First-principles data

amorphous ternary oxide containing indium and gallium in a mole ratio of 1 to 2, O atom (bonded to 1 In and 2 Ga; 2.86 Å from the defect) at an O vacancy holding one H (charge +1; as H on metal; the missing O was bonded to 1 In and 2 Ga; nearest metals Ga at 1.9 Å, In at 2.2 Å, Ga at 2.3 Å, Ga at 3.1 Å and Ga at 3.7 Å) / HSE06 on r²SCAN geometries (remark: such values missed their lab check; a learned potential made the glass) / NQCC C_Q for ¹⁷O: 5.04 MHz